Formula, Space group, System, Functional, Remark, Result, experimental value
SrPb2Sn3O6, -, two-dimensional crystal, DFT (PBE), doubtful: the cell and its end members may not have kept one structure, mixing enthalpy ΔH_mix with respect to PbSnO2 and SrSnO2 in the same 2D structure -19.24 meV atom⁻¹, -
C54 TiGe2(001) surface, Fddd, 10.9 Å slab, r2SCAN meta-GGA, -, work function 4.2 eV, -
orthorhombic Sc2PdCdZn2, Amm2, -, DFT (PBEsol), -, E_f -0.5 eV atom⁻¹, -
trigonal ZrSn3Se8, P-3m1, -, PET-MAD-S 1.6+D3(BJ) (machine-learned potential), -, Hill shear modulus 19.49 GPa; Young's modulus (Voigt–Reuss–Hill average) 49.48 GPa; elastic stiffness constant C11 102.5 GPa; elastic stiffness constant C12 35.55 GPa; elastic stiffness constant C13 13.91 GPa; elastic stiffness constant C33 37.39 GPa, -
monoclinic Ge2SnN4, P2_1/m, -, DFT (PBE), -, mean bond length at the Sn site for 4-fold coordination 2.035 Å, -
WRe2S3Se3, -, two-dimensional crystal, DFT (PBE), doubtful, E_vac − E_VBM 4.5 eV, -
trigonal Al2PAs(11-20) surface, P3m1, 3.9 Å slab, DFT (PBE), -, electron affinity (EA) 3.8 eV, -
orthorhombic InGaAl2As2Sb2, Fmm2, -, DFT (PBE), -, atomic volume 28 Å³/atom, -
ZrGeTe4, Cmc21, "sheet, 2 layers", PBE+D3(BJ), -, cleaving energy 0.6 J m⁻², -
LuLaTe6, -, "selenium substitutional on tellurium (Se_Te) (next to 1 La and 4 Lu) in a sheet, 16.7% Se-doped, at an in-plane biaxial strain of +2.4%", LDA+SOC, -, work function 5.3 eV, -
cubic YCu, Pm-3m, "lanthanum substitutional on yttrium (La_Y), doped with 6.25% lanthanum", DFT (PBEsol), -, electronic density of states near the Fermi level (within about 0.4 eV) 0.731 states/eV per atom, -
zircon-type ZrSiO4, -, -, DFT (PBEsol), doubtful, E_f -3.2 eV atom⁻¹, "formation enthalpy -2023.8 kJ/mol (zircon, 298 K)"